Computed values

* beta-Si3N4 (P63/m), Zr on Si's site, neutral: DFT-HSE06 (remark: its small supercell probably lowers the symmetry) Zr-N bond length (3 nearest N atoms) 1.99 Å, spring constant along the Zr–N axis for each of the 3 nearest N atoms 18.2 eV/Å², Zr–N distance (4th nearest N atom) 2.01 Å, Zr–N stretching force constant for the 4th nearest N atom 16.1 eV/Å²